First-principles data

Compound & Space group & System & Theory & Remark & Result \\
\hline
(001)-oriented silicon with an otherwise bare 2×1 surface and rebonded SB step edges & - & reaction GeH3* → GeH2* + H* (decomposition of an adsorbed fragment; the group's H moves to a surface Si atom that is two bonds from its site, and its Ge atom bonds to a surface Si atom that is bonded to its site) at two neighbouring rebonded atoms at a step's foot (Si-GeH3 and Si-H), 4.73 nm² cell & transition-state theory on r2SCAN+rVV10 & this method missed its lab check on barriers; a bare dimer is flat rather than buckled in some state; a spin crossing wasn't calculated; its electronic state is in doubt; the steps were kept buckled, though a level form with spins is lower in some methods & log k (base 10, s⁻¹), 400 °C 9.0; log k (base 10, s⁻¹), 600 °C 9.9; log k (base 10, s⁻¹), 800 °C 10.4; log k (base 10, s⁻¹), 1000 °C 10.8 \\
cubic Cu (copper) & Fm$\bar{3}$m, No. 225 & pair of substitutional Zr and F atoms on the Cu sublattice, 108-site supercell, 4.24 Å apart, on lattice sites 3.57 Å apart, sharing no host neighbours & RPBE on rescaled r2SCAN geometries & the same calculation in r2SCAN missed its lab check on indium's pairs in Cu and Ag; the interaction reaches far, so further shells and periodic images may matter & binding energy (positive for attraction) -0.080 eV \\
amorphous indium zinc oxide with an atomic In:Zn ratio of 1:5 & - & Zn atom (bonded to 4 O; 3.97 Å from the defect) at an O vacancy holding one H (charge -1; as H on metal; the missing O was bonded to 4 Zn; nearest metals Zn at 1.7 Å, Zn at 1.8 Å, Zn at 1.9 Å, Zn at 2.1 Å and Zn at 3.2 Å) & r2SCAN & not checked against measurements; a learned potential made the glass; it may ionize in a larger cell; metals trap two of the electrons, and in HSE06 such forms are almost never as stable as charge +1; without the cell's charged background, about 0.2 eV higher per unit of positive charge; with the core hole its sign may differ & ΔE$_B$(Zn 1s, initial state) with respect to the pristine-film Zn average -0.25 eV; initial-state chemical shift of the Zn 1s XPS binding energy from the same atom's defect-free value -0.23 eV \\
trigonal Al$_3$Ni$_2$ & P$\bar{3}$m1, No. 164 & freestanding 1.11-nm-thick (10$\bar{1}$0)-oriented thin film, 10 atomic layers, both faces Al-terminated & RPBE on rescaled r2SCAN geometries & not checked against measurements & excess energy with respect to bulk at 0 K with metallic aluminum as the reference for surplus atoms 0.212 eV/atom; surface energy per nominal area at 0 K (excess atoms referenced to Al metal) 1.35 J/m2 \\
pristine AlN (10$\bar{1}$0) facet & - & surface N atom (bonded to H and 3 Al; level with the adsorbate-free surface's top heavy atom) beside reacted AsH3 (split into AsH2 (on Al) and H (on N)), coverage 1.08 per nm² & HSE06 ΔSCF on r2SCAN+rVV10 geometries & its lab check passed, but had no case like this; other products may be lower & N 1s BE (vs. E$_{vac}$ of the adsorbate-free surface, one-point calibration to experiment) 402.82 eV; N 1s binding energy shift relative to the substrate peak 1.70 eV \\
trigonally bonded (sp²) a-BN & - & reaction B-N + H2S → B-SH + H-N of one molecule with one B-N bond, at one 1.51 Å bond picked as typical, with the attacked B bonded to 3 N, and the leaving N to 3 B at angles of 102° and 125° to the bond & r2SCAN+rVV10 & the glass is a bond-switching model; other bonds change too & ΔZPE of reaction (vs. free molecule + bare glass) 0.22 eV \\
adsorbate-free GaAs(111)A in its (2×2) phase & - & reaction GaCl3(g) → GaCl2* + Cl* (dissociative adsorption; GaCl2 goes to the As atom and Cl to the Ga atom) at two bonded surface atoms (bare Ga and bare As), 1.66 nm² cell & ωB97M-V//r2SCAN+rVV10 & not checked against measurements; other bonds change too & product energy referenced to the separated reactants -2.40 eV \\
step MoOF$_4$* + Zn* → MoOF$_3$* + ZnF* on Mo(110) with a preadsorbed Zn coverage of 14.3 nm⁻² & - & 1.12 nm² cell & rev-vdW-DF2 & this method missed its lab check on clean surfaces' barriers; the barrier may be too low, as DFT didn't follow the whole path; DFT didn't follow the whole path & E$_{TS}$ − E$_{IS}$, with the reactants adsorbed separately as the initial state 0.07 eV \\
the reaction SiClI* → SiI* + Cl* on Si-terminated Mo5Si3(110) & - & - & harmonic transition-state theory on rev-vdW-DF2 & this method missed its lab check on barriers & log10(k$_f$/s⁻¹) at 200 °C 4.6; log10(k$_f$/s⁻¹) at 300 °C 6.0; log10(k$_f$/s⁻¹) at 400 °C 6.9; log₁₀(k_−1/s⁻¹), reverse step, per site with θ = 1 for each reacting adsorbate, T = 300 °C 3.0 \\
diffusion of the Cu self-interstitial along the Σ5 (310)[001] symmetric tilt grain boundary in θ-CuAl2 & - & - & r2SCAN & not checked against measurements & defect segregation energy, E$_{seg}$, from the CuAl$_2$ bulk to the boundary (negative for attraction) -1.09 eV \\
orthorhombic Si$_2$N$_2$O (disilicon dinitride oxide) & Cmc2$_1$, No. 36 & point defect Mn$_{\mathrm{Si}}$, charge -2, spin 5/2, about C1 symmetry, nucleus: N with 2 Si at 1.64 Å and 1 Mn at 2.02 Å, 2.02 Å from the atom with the most spin & r2SCAN on HSE06 geometries & in a test radical the isotropic part was over 25% off the all-electron value & isotropic hyperfine parameter A$_{iso}$ of ¹⁴N 2.24 MHz; nitrogen-14 anisotropic hyperfine parameter (A∥ − a)/2 0.46 MHz \\
amorphous mixed oxide of indium, gallium and zinc in the atomic proportions 1:3:2 & - & Ga atom (with a share of the trapped electrons; neighbours O at 1.85, 2.01 and 2.08 Å; nearest metal Zn at 2.57 Å; 1.59 Å from the defect) at an O vacancy with one H 2.1 Å away (charge -1; as H on metal; the missing O was bonded to 1 In, 1 Ga and 1 Zn; the metals nearest to the vacant site are Zn at 1.5 Å, Ga at 1.6 Å, In at 2.4 Å, Ga at 3.1 Å and Zn at 3.3 Å) & r2SCAN ΔSCF & not checked against measurements; a learned potential made the glass; the structure isn't a minimum in HSE06; metals trap two of the electrons, and in HSE06 such forms are almost never as stable as charge +1; without the cell's charged background, about 0.2 eV higher per unit of positive charge & Ga 2p XPS binding energy shift vs. the mean over Ga atoms in the defect-free film -0.49 eV \\